Calculated properties

[r2SCAN+U] LiLaO₂ (R3̄m): magnetic moment = 0.00 μ_B/atom
[DFT (PBE)] MgVPt (F4̄3m): highest magnetic moment on any atom = 1.70 μ_B, magnetization = 0.00 T, absolute spin polarisation at the Fermi level = 0.0 %, energetic preference for ferromagnetism over the lowest-lying alternative ordering = -95 meV per magnetic atom
[HSE06 hybrid DFT] RaPtO₂ (Cmcm): calculated minimum direct band gap = 3.29 eV
[r2SCAN+rVV10] chalcopyrite AgAlSe₂ (I4̄2d): magnetic moment = 0.00 μ_B/atom
[r2SCAN meta-GGA] Nb₂Se (P4/nmm): signed spin polarisation of the current (majority +, minority −) = 0.0 %
[r2SCAN+rVV10 with independent particles and r2SCAN+rVV10's gap] AlSb: ε∞ (IPA) = 10.50, polarization-dependent absorption edge shift = 0.00 eV [measured: electronic permittivity 10.24 (cubic)]
[r2SCAN+rVV10] GeNb₃S₆ (P6₃/mcm): magnetic moment = 0.00 μ_B/atom
[HSE06 hybrid DFT] Ag₂SnTeI₂ (R3m): calculated band gap = 1.40 eV
[HSE06 hybrid DFT] LiF: calculated band gap = 11.67 eV [measured: band gap 13.7 eV (single crystal, direct)]
[r2SCAN meta-GGA] β-Pt₂Si: solar-weighted absorptance of a planar surface = 47 %, −Re(ε)/Im(ε) at a wavelength of 633 nm = 0.00, spectral reflectance at 633 nm = 55 %, daylight transmittance at a film thickness of 10 nm = 15 %, ΔR between polarizations at 633 nm = 1 points, imaginary part of the interband dielectric function averaged over 800–2500 nm = 13.7
[r2SCAN with independent particles and G0W0's gap, at 315 nm] RbLaO2 (R-3m): Δn at 315 nm (for hν < direct Eg) = 0.101, refractive index n at 315 nm (below the direct band gap) = 1.93
[r2SCAN+D4] Hf2NbHS6 (R3m): volume = 19.6 A^3/atom